formula & symmetry & case & theory & result & measured \\
\hline
CuIn₂S₄ & I4̄, No. 82 & - & DFT-PBEsol & density of states within about 0.2 eV of the Fermi level 0.751 states/eV per atom & - \\
KAgTlAlS₄ & I4̄, No. 82 & - & DFT-HSE06 & volume 26 Å³/atom & - \\
tetragonal perovskite strontium hafnium oxide & - & -0.75% [110] uniaxial strain & DFT-HSE06 & computed band gap 5.7 eV & unstrained SrHfO3 (cubic perovskite, Pm-3m): band gap = 6.1 eV \\
FeCo₄In₅ & P4/mmm, No. 123 & -0.8% [110] uniaxial strain & SevenNet-l3i5 (machine-learned potential) & energy relative to the unstrained cell 0.211 meV/atom; uniaxial stress, positive in tension -0.528 GPa & - \\